Relaxed structures from a DFT study of a Si vacancy near the interface of ZrO2/SiO2 on Si(001)

They can include metastable forms and reference structures, such as a clean host or a free molecule. Learned potentials proposed many of the starting structures, and made any amorphous part.

A periodic cell (H4O130Si121Zr33), relaxed in r2SCAN:
288
Lattice="10.8885 0 0 0 10.8885 0 1.0815 -0.3679 38.1182" pbc="T T T"
O 2.857 2.765 0.157
O 8.31 8.14 0.214
Si 4.047 3.877 0.298
Si 9.461 9.287 0.288
Si 1.603 1.76 0.434
Si 2.004 7.066 0.407
Si 4.102 9.41 0.445
Si 7.21 6.985 0.52
Si 7.525 1.809 0.579
Si 9.203 3.593 0.616
Si 2.83 0.089 1.638
Si 0.236 8.169 1.568
Si 8.494 0.041 1.744
Si 5.686 2.784 1.66
Si 3.038 5.479 1.741
Si 8.344 5.401 1.812
Si 5.639 8.214 1.76
Si 0.112 2.781 1.881
Si 4.279 1.407 3.015
Si 9.803 6.814 3.043
Si 1.508 9.578 3
Si 1.571 4.177 3.1
Si 4.347 6.826 3.141
Si 7.039 9.592 3.069
Si 9.793 1.315 3.225
Si 6.963 4.096 3.15
Si 5.637 0.041 4.415
Si 2.936 2.778 4.428
Si 2.891 8.238 4.354
Si 8.401 8.187 4.402
Si 0.255 -0.023 4.538
Si 8.367 2.719 4.483
Si 0.245 5.508 4.493
Si 5.681 5.46 4.497
Si 1.613 1.4 5.836
Si 6.982 1.375 5.822
Si 9.745 4.116 5.824
Si 4.29 4.153 5.829
Si 7.031 6.832 5.806
Si 1.62 6.901 5.804
Si 4.261 9.539 5.758
Si 9.729 9.516 5.835
Si 3.228 5.808 7.147
Si 5.379 7.932 7.089
Si 8.292 -0.056 7.162
Si 2.958 0.012 7.192
Si 0.284 2.816 7.187
Si 5.635 2.762 7.172
Si 8.368 5.473 7.198
Si 0.219 8.172 7.193
Si 4.314 1.392 8.55
Si 9.712 1.372 8.483
Si 6.899 4.191 8.549
Si 1.738 4.303 8.48
Si 1.659 9.447 8.544
Si 6.859 9.394 8.48
Si 9.742 6.821 8.563
Si 5.672 -0.01 9.876
Si 11.076 -0.04 9.853
Si 8.314 2.741 9.883
Si 2.969 2.831 9.852
Si 11.133 5.467 9.895
Si 5.482 5.578 9.935
Si 3.067 8.03 9.925
Si 8.318 8.167 9.887
Si 1.562 1.402 11.072
Si 9.698 4.096 11.198
Si 4.352 9.508 11.235
Si 7.014 1.344 11.294
Si 4.313 4.114 11.334
Si 1.589 6.822 11.277
Si 6.958 6.815 11.263
Si 9.679 9.537 11.271
Si 2.944 0.086 12.417
Si 11.057 2.658 12.458
Si 8.337 5.45 12.599
Si 11.083 8.185 12.608
Si 8.32 -0.037 12.728
Si 5.677 2.709 12.693
Si 2.943 5.499 12.674
Si 5.688 8.192 12.697
Si 1.507 4.031 13.768
Si 1.647 9.616 13.77
Si 4.263 1.302 13.955
Si 9.778 1.331 13.955
Si 9.715 6.818 13.963
Si 7.01 4.111 14.056
Si 4.243 6.915 14.089
Si 6.998 9.495 14.214
Si 2.611 2.506 15.111
Si 10.918 5.186 15.116
Si 0.544 0.184 15.204
Si 8.72 2.968 15.233
Si 3.26 8.771 15.249
Si 5.075 10.403 15.283
Si 5.843 5.76 15.351
Si 8.23 7.845 15.505
O 1.558 1.38 15.667
O 9.825 4.091 15.73
O 7.052 6.758 15.806
H 0.82 5.822 16.194
O 3.064 3.314 16.448
O 8.173 2.189 16.563
O 11.175 10.237 16.596
H 5.326 -0.042 16.685
O 2.463 8.64 16.709
O 5.11 5.394 16.761
O 8.9 8.096 16.993
Si 1.266 9.355 17.566
Si 2.59 3.379 17.995
O 6.481 3.558 17.953
O 10.023 5.915 18.029
Si 7.865 2.723 18.061
O 1.068 3.983 18.103
Si 5.31 4.65 18.172
Si 9.774 7.505 18.237
O 11.213 8.245 18.268
O 9.232 3.474 18.548
O 2.662 1.897 18.613
O 3.824 4.205 18.68
Si 10.506 4.501 18.68
O 1.962 10.256 18.714
O 7.465 1.512 19.026
O 5.928 5.588 19.342
Si 2.06 0.748 19.558
O 8.992 7.746 19.666
O 11.449 1.25 19.946
O 6.642 10.102 20.034
Si 7.532 0.559 20.315
O 10.746 4.755 20.252
O 9.12 0.244 20.509
O 2.941 0.557 20.896
Si 6.382 5.206 20.853
Si 10.388 1.018 21.12
O 7.835 4.561 21.11
Si 9.199 8.01 21.26
Zr 5.969 8.82 21.366
O 5.306 4.153 21.494
O 6.363 6.669 21.569
O 10.394 8.958 21.596
O 7.073 1.225 21.706
O 3.269 5.747 21.744
O 10.029 2.409 21.938
Zr 9.732 4.469 21.866
O 4.121 8.229 21.963
O 9.334 6.608 22.122
O 7.861 8.603 22.079
O 2.874 3.132 22.206
Si 3.914 4.353 22.259
O 1.532 7.645 22.251
O 11.046 0.276 22.408
Si 3.011 7.163 22.465
O 5.33 10.319 22.642
Zr 3.175 1.014 22.816
O 11.311 4.809 23.206
Zr 0.677 9.212 23.193
Zr 7.59 6.641 23.396
O 2.568 9.947 23.367
Zr 6.591 0.86 23.612
O 4.902 1.965 23.68
O 1.625 1.797 23.819
O 3.873 4.576 23.917
O 6.475 5.016 23.924
Zr 10.44 1.53 24.047
O 8.868 4.871 24.002
O 8.421 1.996 24.085
O 3.341 7.185 24.133
O 5.886 7.625 24.121
Zr 1.865 3.818 24.227
Zr 4.429 9.199 24.224
Zr 10.433 6.015 24.825
O 11.465 7.828 24.779
O 10.643 10.598 24.841
O 8.732 7.459 24.865
O 6.252 10.143 24.961
Zr 7.531 3.622 25.138
Zr 5.035 5.934 25.089
O 3.733 0.304 25.175
O 10.996 3.085 25.336
O 6.599 1.674 25.644
O 1.389 5.461 25.563
Zr 4.548 2.205 25.833
O 2.721 3.022 25.993
O 5.603 4.013 26.053
Zr 2.141 7.301 26.136
O 3.73 8.742 26.14
O 6.709 6.272 26.441
O 3.765 6.012 26.641
O 8.601 9.767 26.622
O 9.787 5.996 26.708
Zr 6.802 -0.23 26.86
Zr 8.303 7.591 26.882
Zr 10.521 10.406 26.916
O 1.483 0.783 27
O 8.011 3.746 27.045
O 1.298 9.122 27.007
Zr 3.045 10.456 27.029
O 9.936 1.46 27.146
Zr 0.947 2.734 27.246
O 4.73 0.874 27.471
O 6.485 8.827 27.695
Zr 6.51 4.906 28.024
O 9.991 7.963 28.128
O 1.874 6.844 28.194
O 7.287 1.121 28.324
O 10.409 3.929 28.332
O 2.265 3.749 28.456
Zr 8.911 2.481 28.555
O 4.916 3.652 28.591
Zr 3.366 5.461 28.646
O 8.036 6.189 28.683
Zr 9.975 5.88 28.89
O 5.218 6.385 28.999
O 2.83 9.652 29.008
O 10.626 10.342 29.033
Zr 0.856 8.524 29.135
Zr 5.617 1.86 29.366
O 0.877 1.881 29.53
O 7.311 3.46 29.565
Zr 5.786 8.327 29.552
O 5.419 10.498 29.84
O 3.721 1.498 30.038
O 11.051 6.979 30.284
Zr 2.34 2.959 30.374
O 9.246 1.856 30.466
O 2.867 5.111 30.537
O 7.403 8.21 30.559
Zr 3.595 10.35 30.693
Zr 10.893 0.488 30.773
O 9.563 4.655 30.921
O 4.441 8.478 31.092
O 0.989 9.386 31.054
O 5.853 2.495 31.427
Zr 7.929 3.249 31.585
O 1.956 0.895 31.798
O 1.058 3.686 31.874
Si 7.712 8.417 32.132
O 3.528 3.393 32.246
Si 10.585 4.517 32.156
O 7.078 4.953 32.261
Zr 11.178 7.91 32.341
O 9.178 7.875 32.409
O 9.876 0.064 32.477
O 2.427 7.224 32.457
O 7.444 9.963 32.506
Si 4.845 2.602 32.704
Zr 2.531 5.189 32.666
O 7.822 1.713 32.835
O 11.232 5.841 32.804
O 3.192 9.853 32.9
O 6.52 7.596 32.962
Si 8.403 0.242 33.123
O 4.268 1.126 33.09
Si 2.75 0.497 33.183
O 4.744 5.945 33.181
Zr 4.085 7.979 33.184
O 9.767 3.618 33.273
Si 6.391 5.946 33.3
O 5.456 3.316 34.04
O 11.203 8.739 34.149
O 1.93 0.797 34.508
O 2.419 5.22 34.633
O 8.26 0.065 34.746
O 7.205 5.834 34.71
Si 9.993 3.452 34.928
O 3.409 7.628 35.037
O 11.519 2.899 35.268
O 9.257 7.478 35.448
O 8.802 2.514 35.453
O 3.497 2.554 35.525
O 9.65 4.921 35.499
Si 1.965 1.971 35.638
Si 5.126 2.806 35.57
Si 10.749 8.156 35.577
O 6.211 1.58 35.728
Si 8.495 6.065 35.682
Si 2.43 6.468 35.66
Si 7.824 1.248 35.758
O 11.814 6.999 35.953
O 5.452 3.819 36.81
O 10.801 9.246 36.811
O 1.872 1.284 37.105
O 2.864 5.9 37.121
O 7.871 5.999 37.182
O 8.181 0.78 37.253
H 5.82 9.616 37.347
H 10.789 3.631 37.408
O 4.098 7.907 38.092

A periodic cell (H4O130Si121Zr33), relaxed in r2SCAN:
288
Lattice="10.8885 0 0 0 10.8885 0 1.0815 -0.3679 38.1182" pbc="T T T"
O 2.865 2.75 0.146
O 8.337 8.125 0.218
Si 4.045 3.874 0.287
Si 9.475 9.288 0.282
Si 1.602 1.756 0.427
Si 2.014 7.065 0.391
Si 4.106 9.41 0.44
Si 7.22 6.984 0.518
Si 7.526 1.826 0.577
Si 9.203 3.602 0.622
Si 2.825 0.078 1.642
Si 0.256 8.166 1.564
Si 8.502 0.049 1.721
Si 5.688 2.811 1.664
Si 3.036 5.473 1.727
Si 8.335 5.398 1.831
Si 5.645 8.215 1.754
Si 0.117 2.784 1.88
Si 4.275 1.419 2.987
Si 9.82 6.803 3.021
Si 1.523 9.56 3.023
Si 7.056 9.603 3.038
Si 1.577 4.177 3.095
Si 4.346 6.815 3.125
Si 9.794 1.314 3.218
Si 6.947 4.119 3.191
Si 5.634 0.046 4.374
Si 2.949 2.776 4.423
Si 2.935 8.215 4.395
Si 8.412 8.183 4.367
Si 0.244 -0.042 4.54
Si 8.353 2.706 4.491
Si 0.249 5.513 4.49
Si 5.66 5.512 4.553
Si 4.406 9.473 5.726
Si 6.973 1.336 5.822
Si 1.637 1.363 5.805
Si 4.28 4.139 5.849
Si 9.726 4.13 5.797
Si 1.624 6.878 5.828
Si 6.979 6.983 5.793
Si 9.705 9.495 5.836
Si 3.037 -0.05 7.164
Si 0.219 2.735 7.175
Si 5.645 2.74 7.166
Si 8.324 5.545 7.174
Si 3.088 5.649 7.211
Si 0.212 8.169 7.19
Si 8.186 10.712 7.18
Si 9.645 1.292 8.472
Si 4.326 1.366 8.543
Si 7 4.109 8.52
Si 1.641 4.186 8.492
Si 6.723 9.21 8.536
Si 1.595 9.531 8.521
Si 9.742 6.815 8.562
Si 4.587 7.101 8.587
Si 11.048 -0.021 9.836
Si 2.963 2.792 9.848
Si 5.665 -0.038 9.887
Si 8.345 2.698 9.858
Si 11.114 5.442 9.894
Si 5.677 5.479 9.915
Si 8.327 8.138 9.913
Si 2.983 8.213 9.911
Si 1.552 1.391 11.081
Si 9.694 4.074 11.205
Si 1.601 6.817 11.232
Si 7.026 1.329 11.282
Si 4.32 4.112 11.29
Si 7.019 6.785 11.315
Si 9.686 9.536 11.27
Si 4.328 9.563 11.289
Si 2.937 0.117 12.457
Si 11.061 2.656 12.457
Si 8.37 5.431 12.637
Si 2.967 5.512 12.634
Si 11.103 8.171 12.583
Si 8.327 -0.042 12.72
Si 5.68 2.715 12.664
Si 5.682 8.179 12.679
Si 1.529 4.038 13.739
Si 1.645 9.608 13.773
Si 4.278 1.327 13.967
Si 9.784 1.325 13.953
Si 9.755 6.813 13.97
Si 7.015 4.093 14.063
Si 4.25 6.912 14.084
Si 7.001 9.484 14.194
Si 2.623 2.521 15.103
Si 10.95 5.178 15.116
Si 0.551 0.185 15.2
Si 8.733 2.959 15.233
Si 3.264 8.771 15.242
Si 5.851 5.754 15.341
Si 5.083 10.404 15.268
Si 8.244 7.843 15.49
O 1.571 1.386 15.642
O 9.849 4.081 15.713
O 7.068 6.75 15.783
H 0.861 5.785 16.203
O 3.049 3.339 16.442
O 8.198 2.184 16.57
O 11.187 10.256 16.605
H 5.346 -0.056 16.673
O 2.474 8.649 16.708
O 5.117 5.409 16.756
O 8.903 8.099 16.981
Si 1.276 9.362 17.565
O 6.492 3.569 17.93
Si 2.592 3.386 17.993
O 10.029 5.923 18.017
Si 7.873 2.732 18.059
O 1.072 3.989 18.116
Si 5.318 4.656 18.163
Si 9.779 7.512 18.227
O 11.218 8.251 18.26
O 2.668 1.9 18.6
O 9.236 3.486 18.552
O 3.835 4.205 18.674
Si 10.509 4.514 18.682
O 1.972 10.257 18.719
O 7.459 1.532 19.032
O 5.936 5.589 19.336
Si 2.068 0.755 19.553
O 8.997 7.753 19.656
O 0.57 1.259 19.942
O 6.645 10.113 20.028
Si 7.536 0.569 20.311
O 10.744 4.779 20.252
O 9.126 0.255 20.494
Si 6.383 5.213 20.85
O 2.95 0.571 20.892
Si 10.393 1.027 21.111
O 7.835 4.569 21.112
Si 9.201 8.017 21.251
Zr 5.971 8.83 21.36
O 5.305 4.161 21.49
O 6.362 6.678 21.562
O 10.395 8.967 21.588
O 7.083 1.228 21.707
O 3.271 5.756 21.738
O 10.032 2.418 21.929
Zr 9.732 4.477 21.864
O 4.122 8.239 21.957
O 9.335 6.618 22.117
O 7.862 8.611 22.069
O 2.874 3.142 22.202
O 1.534 7.654 22.245
Si 3.914 4.362 22.255
O 11.046 0.284 22.401
Si 3.012 7.173 22.458
O 5.332 10.328 22.638
Zr 3.178 1.024 22.812
O 11.312 4.819 23.203
Zr 0.678 9.22 23.186
Zr 7.591 6.65 23.389
O 2.569 9.956 23.36
Zr 6.593 0.868 23.61
O 4.905 1.975 23.676
O 1.625 1.805 23.813
O 3.873 4.586 23.912
O 6.477 5.025 23.918
Zr 10.441 1.539 24.04
O 8.869 4.881 23.997
O 8.423 2.008 24.08
O 3.342 7.195 24.127
O 5.887 7.634 24.114
Zr 1.866 3.827 24.222
Zr 4.429 9.208 24.218
Zr 10.434 6.025 24.82
O 11.466 7.837 24.773
O 10.642 10.607 24.834
O 8.732 7.468 24.86
O 6.252 10.151 24.958
Zr 7.532 3.632 25.133
Zr 5.036 5.944 25.083
O 3.733 0.313 25.169
O 10.997 3.094 25.33
O 6.601 1.683 25.64
O 1.39 5.47 25.559
Zr 4.55 2.215 25.828
O 2.721 3.029 25.987
O 5.604 4.022 26.047
Zr 2.142 7.31 26.13
O 3.731 8.751 26.134
O 6.709 6.28 26.435
O 3.766 6.022 26.634
O 8.601 9.776 26.616
O 9.786 6.004 26.702
Zr 6.802 -0.221 26.857
Zr 8.303 7.6 26.876
Zr 10.521 10.415 26.91
O 1.483 0.791 26.992
O 8.012 3.755 27.041
O 1.298 9.131 27.001
Zr 3.045 10.465 27.022
O 9.935 1.469 27.14
Zr 0.946 2.743 27.239
O 4.731 0.882 27.465
O 6.486 8.834 27.69
Zr 6.51 4.915 28.018
O 9.991 7.972 28.121
O 1.876 6.854 28.188
O 7.287 1.13 28.319
O 10.409 3.938 28.327
O 2.265 3.757 28.448
Zr 8.912 2.489 28.55
O 4.916 3.66 28.584
Zr 3.366 5.469 28.638
O 8.035 6.198 28.678
Zr 9.974 5.888 28.884
O 5.219 6.392 28.994
O 2.828 9.661 29.002
O 10.625 10.35 29.027
Zr 0.855 8.533 29.129
Zr 5.617 1.868 29.36
O 0.876 1.888 29.523
Zr 5.788 8.334 29.546
O 7.311 3.468 29.56
O 5.42 10.505 29.833
O 3.72 1.505 30.03
O 11.051 6.987 30.277
Zr 2.339 2.966 30.365
O 9.245 1.864 30.462
O 2.866 5.119 30.528
O 7.404 8.221 30.556
Zr 3.595 10.358 30.686
Zr 10.891 0.496 30.768
O 9.562 4.663 30.914
O 0.985 9.394 31.048
O 4.441 8.485 31.084
O 5.853 2.502 31.421
Zr 7.928 3.256 31.581
O 1.954 0.902 31.791
O 1.057 3.692 31.865
Si 10.584 4.523 32.147
Si 7.712 8.424 32.13
O 3.526 3.4 32.234
O 7.08 4.959 32.259
Zr 11.178 7.916 32.333
O 2.426 7.231 32.448
O 9.178 7.88 32.405
O 9.876 0.073 32.474
O 7.445 9.969 32.508
Si 4.842 2.609 32.695
Zr 2.53 5.196 32.656
O 7.82 1.719 32.83
O 11.231 5.847 32.796
O 3.19 9.86 32.893
O 6.519 7.602 32.956
Si 8.404 0.25 33.121
O 4.264 1.134 33.082
Si 2.747 0.503 33.176
O 4.743 5.952 33.174
Zr 4.084 7.986 33.176
O 9.767 3.623 33.265
Si 6.39 5.952 33.297
O 5.45 3.325 34.031
O 11.204 8.744 34.142
O 1.924 0.802 34.501
O 2.417 5.221 34.622
O 8.262 0.077 34.745
O 7.203 5.842 34.708
Si 9.989 3.459 34.92
O 3.406 7.632 35.028
O 11.511 2.901 35.267
O 8.791 2.53 35.444
O 9.256 7.486 35.443
O 3.489 2.559 35.516
O 9.653 4.931 35.487
Si 1.959 1.974 35.632
Si 5.117 2.812 35.559
Si 2.428 6.47 35.649
Si 10.75 8.159 35.569
O 6.202 1.584 35.713
Si 8.496 6.072 35.676
Si 7.816 1.262 35.751
O 11.813 6.998 35.943
O 5.445 3.823 36.8
O 10.807 9.247 36.804
O 1.869 1.286 37.098
O 2.866 5.9 37.107
O 7.881 6 37.179
O 8.165 0.807 37.252
H 5.824 9.629 37.347
H 10.778 3.666 37.417
O 4.111 7.903 38.075

A periodic cell (H4O130Si121Zr33), relaxed in r2SCAN:
288
Lattice="10.8885 0 0 0 10.8885 0 1.0815 -0.3679 38.1182" pbc="T T T"
O 2.988 8.263 0.008
O 2.874 2.72 0.185
Si 4.04 3.86 0.326
O 8.319 8.122 0.251
Si 9.468 9.272 0.328
Si 1.987 7.043 0.438
Si 1.605 1.732 0.46
Si 4.098 9.377 0.475
Si 7.515 1.813 0.621
Si 7.226 6.962 0.561
Si 9.19 3.592 0.67
Si 0.228 8.14 1.635
Si 2.833 0.048 1.678
Si 5.68 2.804 1.708
Si 8.479 0.023 1.764
Si 3.032 5.464 1.769
Si 5.633 8.174 1.791
Si 0.117 2.769 1.9
Si 8.344 5.395 1.895
Si 4.275 1.394 3.028
Si 1.562 4.173 3.125
Si 1.541 9.514 3.072
Si 7.032 9.558 3.092
Si 9.788 1.298 3.23
Si 6.925 4.128 3.229
Si 4.341 6.799 3.192
Si 9.796 6.802 3.15
Si 5.634 0.021 4.413
Si 2.922 2.755 4.426
Si 8.359 2.718 4.477
Si 2.93 8.176 4.482
Si 8.329 8.154 4.498
Si 0.246 10.827 4.533
Si 0.299 5.504 4.58
Si 5.626 5.474 4.625
Si 7.009 1.331 5.79
Si 1.575 1.399 5.804
Si 9.718 4.122 5.819
Si 9.748 9.468 5.84
Si 4.289 9.566 5.827
Si 4.252 4.069 5.889
Si 1.735 6.8 5.993
Si 6.9 6.878 5.998
Si 8.375 -0.02 7.137
Si 5.654 2.671 7.138
Si 2.928 0.061 7.158
Si 11.076 2.738 7.156
Si 8.35 5.468 7.207
Si 0.235 8.131 7.205
Si 5.439 8.245 7.422
Si 3.135 5.418 7.473
Si 4.307 1.373 8.55
Si 9.706 1.358 8.483
Si 1.558 4.074 8.529
Si 6.953 4.066 8.488
Si 1.598 9.539 8.487
Si 7.011 9.571 8.528
Si 9.736 6.801 8.567
Si 5.366 5.392 9.638
Si 3.183 8.202 9.629
Si 11.036 -0.049 9.844
Si 5.717 0.061 9.902
Si 2.908 2.724 9.875
Si 8.339 2.718 9.873
Si 11.119 5.445 9.893
Si 8.315 8.153 9.877
Si 1.516 1.339 11.106
Si 1.731 6.843 11.072
Si 6.805 6.767 11.064
Si 9.678 4.098 11.196
Si 4.369 9.536 11.17
Si 7.045 1.372 11.315
Si 4.281 4.067 11.255
Si 9.685 9.499 11.257
Si 2.935 0.043 12.401
Si 11.035 2.654 12.455
Si 8.228 5.452 12.484
Si 11.164 8.146 12.49
Si 2.963 5.511 12.58
Si 5.658 8.154 12.601
Si 8.334 -0.06 12.705
Si 5.666 2.719 12.658
Si 1.517 4.053 13.707
Si 9.689 6.804 13.809
Si 1.648 9.571 13.751
Si 4.259 1.291 13.912
Si 9.766 1.313 13.946
Si 6.984 4.118 14.018
Si 4.245 6.905 14.045
Si 6.988 9.456 14.132
Si 10.878 5.194 15.016
Si 2.615 2.516 15.06
Si 0.549 0.173 15.168
Si 8.7 2.966 15.192
Si 3.269 8.755 15.225
Si 5.084 10.382 15.225
Si 5.85 5.764 15.319
Si 8.256 7.838 15.428
O 1.559 1.385 15.596
O 9.811 4.094 15.662
O 7.09 6.741 15.745
H 0.729 5.899 16.089
O 3.06 3.312 16.407
O 8.147 2.211 16.532
H 5.375 -0.073 16.622
O 11.206 10.247 16.576
O 5.129 5.426 16.742
O 2.494 8.644 16.7
O 8.939 8.086 16.914
Si 1.29 9.36 17.547
O 6.474 3.569 17.942
Si 7.859 2.737 18.037
Si 2.585 3.387 17.955
O 10.025 5.924 18.006
O 1.066 3.999 18.058
Si 5.309 4.669 18.151
Si 9.785 7.516 18.193
O 11.227 8.25 18.236
O 9.233 3.484 18.507
O 2.647 1.91 18.585
O 3.817 4.217 18.637
Si 10.507 4.508 18.651
O 1.972 10.263 18.703
O 7.472 1.525 19.008
O 5.917 5.598 19.332
Si 2.059 0.76 19.541
O 9.002 7.775 19.623
O 11.445 1.251 19.934
O 6.632 10.124 20.026
O 10.746 4.745 20.225
Si 7.526 0.579 20.305
O 9.113 0.256 20.506
Si 6.382 5.215 20.84
O 2.943 0.582 20.881
Si 10.386 1.027 21.112
O 7.836 4.569 21.091
Si 9.203 8.022 21.225
Zr 5.969 8.835 21.357
O 5.307 4.163 21.489
O 6.363 6.678 21.557
O 10.4 8.963 21.579
O 7.066 1.248 21.695
O 3.275 5.761 21.742
Zr 9.737 4.482 21.848
O 10.031 2.42 21.927
O 4.123 8.244 21.959
O 7.866 8.615 22.049
O 9.329 6.617 22.085
O 2.876 3.148 22.204
Si 3.919 4.367 22.258
O 1.536 7.655 22.25
O 11.041 0.284 22.401
Si 3.016 7.176 22.464
O 5.336 10.33 22.639
Zr 3.174 1.028 22.804
O 11.312 4.819 23.197
Zr 0.677 9.221 23.185
Zr 7.594 6.653 23.38
O 2.569 9.963 23.358
Zr 6.592 0.876 23.605
O 4.899 1.973 23.678
O 1.625 1.809 23.81
O 3.877 4.59 23.915
O 6.48 5.031 23.923
Zr 10.441 1.543 24.04
O 8.872 4.886 23.988
O 8.423 2.01 24.079
O 3.346 7.2 24.132
O 5.892 7.638 24.113
Zr 1.868 3.831 24.222
Zr 4.432 9.214 24.223
Zr 10.435 6.025 24.822
O 11.467 7.84 24.776
O 10.648 10.615 24.841
O 8.734 7.467 24.856
O 6.254 10.158 24.96
Zr 7.535 3.636 25.138
Zr 5.04 5.95 25.089
O 3.733 0.312 25.181
O 10.998 3.096 25.334
O 6.601 1.69 25.638
O 1.392 5.473 25.558
Zr 4.55 2.214 25.834
O 2.722 3.033 25.989
O 5.605 4.026 26.052
Zr 2.143 7.312 26.137
O 3.733 8.752 26.14
O 6.71 6.286 26.444
O 3.767 6.023 26.641
O 8.608 9.777 26.62
O 9.788 6.007 26.704
Zr 6.809 -0.218 26.86
Zr 8.309 7.6 26.879
Zr 10.528 10.42 26.918
O 1.49 0.795 27.008
O 8.013 3.756 27.048
O 1.302 9.134 27.012
Zr 3.05 10.465 27.035
O 9.942 1.474 27.154
Zr 0.949 2.746 27.245
O 4.735 0.885 27.474
O 6.492 8.843 27.703
Zr 6.513 4.917 28.026
O 9.993 7.97 28.132
O 1.874 6.853 28.195
O 7.289 1.135 28.323
O 10.411 3.942 28.336
O 2.269 3.756 28.458
Zr 8.915 2.493 28.564
O 4.921 3.663 28.595
Zr 3.368 5.472 28.65
O 8.039 6.2 28.686
Zr 9.978 5.892 28.895
O 5.22 6.397 29.002
O 2.832 9.661 29.019
O 10.63 10.351 29.038
Zr 0.856 8.534 29.144
Zr 5.621 1.87 29.373
O 0.876 1.892 29.543
O 7.314 3.471 29.575
Zr 5.794 8.338 29.562
O 5.424 10.508 29.848
O 3.725 1.507 30.044
O 11.052 6.988 30.292
Zr 2.343 2.968 30.38
O 9.243 1.86 30.474
O 2.869 5.121 30.541
O 7.404 8.22 30.579
Zr 3.601 10.358 30.704
Zr 10.893 0.496 30.783
O 9.566 4.657 30.936
O 4.45 8.488 31.105
O 0.982 9.393 31.066
O 5.857 2.503 31.44
Zr 7.932 3.255 31.599
O 1.958 0.9 31.808
O 1.065 3.694 31.883
O 3.534 3.403 32.249
Si 10.59 4.521 32.169
Si 7.716 8.424 32.153
O 7.09 4.955 32.295
O 9.183 7.88 32.424
Zr 11.181 7.918 32.359
O 9.882 0.076 32.494
O 2.431 7.232 32.471
O 7.452 9.969 32.532
Si 4.846 2.611 32.717
Zr 2.537 5.196 32.676
O 11.237 5.847 32.814
O 7.825 1.72 32.851
O 3.194 9.859 32.913
O 6.527 7.601 32.985
Si 8.411 0.252 33.145
O 4.266 1.135 33.1
Si 2.749 0.504 33.195
O 4.751 5.953 33.196
Zr 4.088 7.985 33.202
O 9.781 3.616 33.289
Si 6.398 5.952 33.328
O 5.447 3.323 34.059
O 11.198 8.739 34.174
O 1.928 0.8 34.52
O 2.427 5.217 34.643
O 7.202 5.843 34.745
O 8.269 0.08 34.77
Si 9.997 3.455 34.946
O 3.413 7.622 35.055
O 11.516 2.895 35.304
O 8.798 2.528 35.472
O 3.492 2.551 35.547
O 9.66 4.929 35.505
O 9.255 7.481 35.484
Si 5.119 2.808 35.589
Si 10.752 8.151 35.604
O 6.207 1.583 35.736
Si 1.963 1.963 35.662
Si 8.501 6.063 35.712
Si 2.433 6.461 35.678
Si 7.821 1.262 35.78
O 11.816 6.987 35.961
O 5.44 3.812 36.838
O 10.818 9.227 36.851
O 1.878 1.265 37.126
O 2.854 5.889 37.143
O 7.899 5.969 37.22
O 8.162 0.811 37.285
H 5.824 9.571 37.376
H 10.739 3.665 37.458
